Simulation summary

Formula	System	Theory	Remark	Result
a 4-atom Sn cluster on bare Si(100), with buckled dimers (p(2×2))	lowest flat-lying form	r2SCAN+rVV10	the flat form isn't level	shortest Sn-Sn bond length in the cluster 3.02 Å; distance to the nearest surface Si atom 2.64 Å; Bader charge transfer from the cluster to the support (positive when the cluster loses electrons) 0.96 e; net Hirshfeld spin moment of the cluster 0.0 Bohr magnetons; energy to detach the cluster from the support with its shape held frozen (positive if bound) 8.62 eV
tin cluster (n = 3) on a monolayer MoS₂ support	lowest-energy 2D structure, lying flat	r2SCAN+rVV10	-	shortest Sn-Sn bond length in the cluster 3.02 Å; distance to the nearest surface S atom 2.58 Å; Bader charge transfer from the cluster to the support (positive when the cluster loses electrons) 0.63 e; net Hirshfeld spin moment of the cluster 0.0 Bohr magnetons; energy to detach the cluster from the support with its shape held frozen (positive if bound) 1.52 eV
Sn_4 on low-temperature (α) cristobalite SiO₂(101), 4.9 F·nm⁻²	lowest-energy 2D structure, lying flat	r2SCAN+rVV10	the flat form isn't level	shortest Sn-Sn bond length in the cluster 2.81 Å; distance to the nearest surface F atom 3.17 Å; Bader charge transfer from the cluster to the support (positive when the cluster loses electrons) 0.12 e; net Hirshfeld spin moment of the cluster 0.0 Bohr magnetons; energy to detach the cluster from the support with its shape held frozen (positive if bound) 0.42 eV
2-atom tin nucleus on the clean AlN(101̄0) surface	lowest-energy 2D structure, lying flat	r2SCAN+rVV10	-	shortest Sn-Sn bond length in the cluster 2.92 Å; distance to the nearest surface N atom 2.26 Å; Bader charge transfer from the cluster to the support (positive when the cluster loses electrons) 0.08 e; net Hirshfeld spin moment of the cluster 0.0 Bohr magnetons; energy to detach the cluster from the support with its shape held frozen (positive if bound) 3.83 eV
a 2-atom Sn cluster on Cu(111)	lowest flat-lying form	r2SCAN+rVV10	-	shortest Sn-Sn bond length in the cluster 2.93 Å; distance to the nearest surface Cu atom 2.56 Å; Bader charge transfer from the cluster to the support (positive when the cluster loses electrons) 0.49 e; net Hirshfeld spin moment of the cluster 0.0 Bohr magnetons; energy to detach the cluster from the support with its shape held frozen (positive if bound) 5.12 eV